Compound, Space group, Theory, Remark, Pugh's ductility index (B/G), Compressional wave velocity [km/s], v_t [km/s], Debye velocity [km/s], Debye temperature T_D [K], "κ_ph,min [W/(m·K)]"
Cu2TeS3, Cc, r²SCAN, -, 2.45, 4.19, 2.16, 2.41, 264, 0.64
Cu2TiTe3, C2/m, r²SCAN, -, 1.66, 3.56, 2.06, 2.28, 236, 0.52
PtGeS, Pca21, r²SCAN, -, 1.71, 5.20, 2.98, 3.32, 383, 0.94
Ba5SrZn6, Cmmm, r²SCAN, "metallic, and in good metals electrons carry most of the heat", 1.46, 3.04, 1.82, 2.01, 186, 0.36
Hf3FeAl12, P4/mmm, r²SCAN, "metallic, and in good metals electrons carry most of the heat", 1.48, 6.01, 3.58, 3.96, 467, 1.2
CoCuSb2, P-3m1, r²SCAN, "metallic, and in good metals electrons carry most of the heat", 2.38, 4.39, 2.28, 2.55, 290, 0.73
LaY2Sb3, P-3m1, r²SCAN+rVV10, "metallic, and in good metals electrons carry most of the heat", 1.67, 4.32, 2.49, 2.77, 262, 0.52
Ba2MgPt4Ga3, P-4m2, r²SCAN, "metallic, and in good metals electrons carry most of the heat", 4.97, 3.29, 1.31, 1.48, 159, 0.43
Zn2P2S7, C2, r²SCAN, -, 1.57, 4.43, 2.60, 2.88, 308, 0.69
Y3Cu2Zn, P-3m1, r²SCAN, "metallic, and in good metals electrons carry most of the heat", 1.95, 4.50, 2.48, 2.76, 297, 0.68
Ba2Mg3Pt2, C2/m, r²SCAN, "metallic, and in good metals electrons carry most of the heat", 2.01, 3.28, 1.79, 2.00, 199, 0.43
CuIn3Sb2Te2, P-4m2, r²SCAN+rVV10, -, 2.26, 3.64, 1.92, 2.15, 201, 0.41
C20H24N2, P-1, r²SCAN+rVV10, -, 2.47, 3.65, 1.87, 2.10, 303, 0.97
VFeRuPt, Pmmm, r²SCAN, "metallic, and in good metals electrons carry most of the heat", 1.98, 5.37, 2.95, 3.28, 409, 1.1
Ba2Pd6InP, R-3m, r²SCAN, "metallic, and in good metals electrons carry most of the heat", 3.75, 3.77, 1.67, 1.89, 199, 0.50
Mo3S4, P-1, r²SCAN, "metallic, and in good metals electrons carry most of the heat", 1.51, 6.25, 3.71, 4.10, 482, 1.2
La5Ag, P4/mmm, r²SCAN, "metallic, and in good metals electrons carry most of the heat", 1.83, 2.87, 1.62, 1.80, 164, 0.32
KNiP3O9, R3, r²SCAN+U, -, 1.12, 5.74, 3.66, 4.03, 490, 1.2
Heusler Au2TiIn, -, r²SCAN, "metallic, and in good metals electrons carry most of the heat", 4.65, 3.65, 1.49, 1.69, 192, 0.54
Mn3Cr2O8, C2/m, r²SCAN+U, -, 1.57, 7.23, 4.24, 4.70, 640, 1.8
ZnCo2Te4, Fd-3m, r²SCAN, -, 1.99, 4.11, 2.25, 2.51, 263, 0.59
Ag4ZnIn2, C2/m, r²SCAN, "metallic, and in good metals electrons carry most of the heat", 3.34, 3.49, 1.61, 1.82, 202, 0.52
NbO(AsO4), P4/n, r²SCAN, -, 1.09, 5.29, 3.40, 3.73, 478, 1.2
C13H19NO4, P21, r²SCAN+rVV10, -, 1.87, 4.32, 2.41, 2.68, 401, 1.3
WMnRuAl, F-43m, r²SCAN, "metallic, and in good metals electrons carry most of the heat", 1.86, 6.40, 3.58, 3.99, 500, 1.3
K3TaS4, Pnma, r²SCAN+rVV10, -, 2.24, 3.33, 1.76, 1.97, 192, 0.41
Nd5Cu5O13, P2/m, r²SCAN, -, 2.34, 5.79, 3.02, 3.38, 443, 1.3
NbMo2Se4S2, R3m, r²SCAN+rVV10, "metallic, and in good metals electrons carry most of the heat", 1.68, 3.92, 2.26, 2.51, 273, 0.63
In5S7, C2/m, r²SCAN, "metallic, and in good metals electrons carry most of the heat", 1.92, 3.91, 2.17, 2.42, 253, 0.57
LaPt2In3, P6/mmm, r²SCAN, "metallic, and in good metals electrons carry most of the heat", 2.54, 3.84, 1.95, 2.19, 232, 0.55
AgBi, P21/m, r²SCAN+rVV10, "metallic, and in good metals electrons carry most of the heat", 4.32, 2.99, 1.26, 1.42, 147, 0.37
Bi2MnTe4, R-3m, r²SCAN+rVV10, -, 1.72, 2.81, 1.61, 1.79, 168, 0.33